Crystal & Space group & Theory & Mean atomic volume [Å3/atom] \\
\hline
TaMo$_6$ & Fmmm & PET-OMAD-S (machine-learned potential) & 15.6 \\